Computed values

At the PET-MAD-S 1.6 (machine-learned potential) level, Ta3TiW4 (space group Cmmm) shows a bulk modulus B_0 of 188 GPa. According to PET-OMAD-S (machine-learned potential), C4N2Ta3Ti3 (space group P4mm) has a bulk modulus B_0 of 281 GPa. At the rVV10 level, Br6CaTh (space group C2/m) shows a bulk modulus B_0 of 19 GPa. According to GGA-PBEsol, Rh2In2Sn (space group P-3m1) has a bulk modulus B_0 of 137 GPa. At the r²SCAN level, HfZrB4 (space group Pmmm) shows a bulk modulus B_0 of 252 GPa. At the HSE06 level, SrCdZn (space group P4/nmm) shows a bulk modulus B_0 of 31 GPa. At the AFQMC level, zinc-blende BeSe (space group F-43m) shows a bulk modulus B_0 of 80 GPa. Measurements on it find a bulk modulus of 92.2 GPa. According to SevenNet-0 (machine-learned potential), V2W3Zr2 (space group R-3m) has a bulk modulus B_0 of 194 GPa. According to MACE-MPA-0 (machine-learned potential), HfMgZn (space group P4/nmm) (remark: doubtful: it relaxed to a cell whose proportions differ from the given one's by over 8%) has a bulk modulus B_0 of 69 GPa. According to MACE-MPA-0 (machine-learned potential), Ag2CuMo (space group I4/mmm) has a bulk modulus B_0 of 131 GPa. According to r²SCAN, ScTe (space group P-6m2) has a bulk modulus B_0 of 67 GPa. At the PET-OMAD-S (machine-learned potential) level, Hf3ZrCN3 (space group Pmm2) shows a bulk modulus B_0 of 248 GPa. At the MACE-MPA-0 (machine-learned potential) level, Bi5Se12Ti2 (space group C2/m) shows a bulk modulus B_0 of 45 GPa. According to r²SCAN, As2GeMg (space group I-42d) has a bulk modulus B_0 of 60 GPa. According to GGA-PBEsol, NbTi (space group Fd-3m) has a bulk modulus B_0 of 148 GPa. At the SevenNet-0 (machine-learned potential) level, Al2Na5 (space group R-3m) shows a bulk modulus B_0 of 15 GPa.